DFT (PBEsol) run on monoclinic Ba6In2O (#14) finished: DOS near EF (about ±0.4 eV) = 0.940 states/eV per atom
r2SCAN meta-GGA run on orthorhombic La2Pd4ZnAl3 (#21), neutral vacancy on the lanthanum sublattice, 30-atom cell finished: DOS near EF (about ±0.4 eV) = 0.606 states/eV per atom
r2SCAN meta-GGA run on monoclinic Ca3ReO6 (#14), niobium on the rhenium site, 1 in 4 finished: DOS near EF (about ±0.4 eV) = 0.243 states/eV per atom, spin polarisation near the Fermi level = 72.36 %, cell spin magnetic moment = 2 μ_B, maximum local spin moment = 0.395 μ_B
WC+SOC run on Rh3Sn (Pm-3m), Zn substituting for Sn, 25% Zn finished: DOS near EF (about ±0.4 eV) = 1.146 states/eV per atom
HSE06 hybrid DFT run on tetragonal Zr2PdSb3 (#115), titanium on the zirconium site, 12.5% Ti finished: DOS near EF (about ±0.4 eV) = 0.389 states/eV per atom
DFT-LDA run on triclinic Sn3Ge4 (#1) finished: DOS near EF (about ±0.4 eV) = 0.109 states/eV per atom
HSE06 hybrid DFT run on rhombohedral PtAgBi6 (#148) (remark: doubtful) finished: DOS near EF (about ±0.4 eV) = 0.391 states/eV per atom
r2SCAN meta-GGA run on tetragonal Ba2IrO4 (#139) finished: DOS near EF (about ±0.4 eV) = 0.448 states/eV per atom
r2SCAN meta-GGA run on monoclinic Ca2Co3O8 (#12), fluorine on the oxygen site (site 1 of 3), 1 in 16 finished: DOS near EF (about ±0.4 eV) = 0.268 states/eV per atom, spin polarisation near the Fermi level = -89.48 %, cell spin magnetic moment = 5 μ_B, maximum local spin moment = 0.717 μ_B
OFR2 run on trigonal TiMoSiC3 (#156), germanium on the carbon site (site 1 of 6), 1 in 18 finished: DOS near EF (about ±0.4 eV) = 0.256 states/eV per atom
HSEsol run on tetragonal Hf2Ge (#140) finished: DOS near EF (about ±0.4 eV) = 0.278 states/eV per atom
r2SCAN meta-GGA run on RhAl2 (I4/mmm) finished: DOS near EF (about ±0.4 eV) = 0.306 states/eV per atom
optB86b-vdW run on tetragonal RuZn4 (#87), cadmium on the zinc site, 1 in 20 finished: DOS near EF (about ±0.4 eV) = 0.394 states/eV per atom
HSE06 hybrid DFT run on Si5C (Cmc21) (remark: doubtful: the average over energy may be far from the value at the Fermi level itself, and can even change the other way) finished: DOS near EF (about ±0.4 eV) = 0.035 states/eV per atom
DFT (PBEsol) run on monoclinic Mg5NbO6 (#12) finished: DOS near EF (about ±0.4 eV) = 0.569 states/eV per atom
DFT (PBEsol) run on tetragonal Y2Ir4CuP3 (#115), neutral vacancy on the copper sublattice, 40-atom cell finished: DOS near EF (about ±0.4 eV) = 0.348 states/eV per atom